optB88-vdW run on ordered PtSe1.5Te0.5 (P3m1), I_Se defect (site 2 of 3), 16.7% I finished: electronic density of states near the Fermi level (within about 0.4 eV) = 0.423 states/eV per atom
LAK run on ordered Sn0.375Si0.625 (P3m1), Ga_Si defect (site 4 of 5), 1 in 20 finished: electronic density of states near the Fermi level (within about 0.4 eV) = 0.121 states/eV per atom
rev-vdW-DF2 run on Hf4ZrC4N (Imm2) finished: electronic density of states near the Fermi level (within about 0.4 eV) = 0.150 states/eV per atom, mixing enthalpy with respect to Immm Hf4ZrN5 and Immm Hf4ZrC5 = -44.99 meV per atom
rVV10 run on TaSn4S10 (P-3m1), V_Sn^{0} defect (site 2 of 2), 45-atom cell finished: electronic density of states near the Fermi level (within about 0.4 eV) = 0.432 states/eV per atom